DFT results

At the PET-OMat-S+D3(BJ) (machine-learned potential) level, cubic cesium hexachlorocerate(IV) (Cs2CeCl6) [Fm-3m] shows a compression modulus of 11 GPa. At the HSE06 level, RuCoPt2Al6 [P3m1] shows a compression modulus of 163 GPa. At the MACE-MPA-0 (machine-learned potential) level, tetragonal CoPtCuAl6 intermetallic [P4mm] shows a compression modulus of 121 GPa. According to rev-vdW-DF2, trigonal SrAg2SeTe [P3m1] has a compression modulus of 46 GPa.